Computed values

Within PBEsol on r²SCAN+rVV10 geometries, a short-circuited Cr(001)/wurtzite AlN(0001)/Cr(001) capacitor (thickness 8 cation planes, bcc-Cr strained in plane to the ferroelectric, atomically sharp interfaces, monodomain) (remark: the same calculation in HSE06 missed its lab check; sensitive to spin) is found to have an electron barrier (interface that the polarization points away from) of 1.92 eV, an electron barrier (interface that the polarization points toward) of 1.94 eV, a hole barrier (interface that the polarization points away from) of 2.30 eV and a hole barrier (interface that the polarization points toward) of 2.29 eV.
A Ga atom (bonded to 4 O; 2.85 Å from the defect) at an O vacancy holding one H (charge +1; as H on metal; the missing O was bonded to 3 Ga; nearest metals Ga at 1.7 Å, Ga at 1.9 Å, Ga at 2.8 Å, Ga at 2.9 Å and Ga at 3.2 Å) in amorphous Ga$_2$O$_3$ was studied in HSE06 on r²SCAN geometries (remark: such values missed their lab check; a learned potential made the glass), where its quadrupole coupling C_Q of ⁷¹Ga equals 37.1 MHz.